When substitutional C on a Si site at the C54 TiSi2(001)/Ti-terminated TiN(111) coincidence interface (ground-state site, one solute per 1.38 nm², 7:19 surface-cell ratio, relative rotation 4.2°, TiN under -3.1% and -3.6% strain, lattice constants a < b < c) is calculated with r²SCAN (remark: an idealized interface, with no sites tried inside the TiN; may not be fully relaxed; the host has moments that may be an artifact; the interface was relaxed in a higher electronic state), the smallest C-Si spacing around the C solute is 1.85 Å, the smallest C-Ti spacing around the C solute is 2.13 Å, the Bader charge on the C solute atom is -2.39 e and the Voronoi volume of the C solute is 11.5 Å3.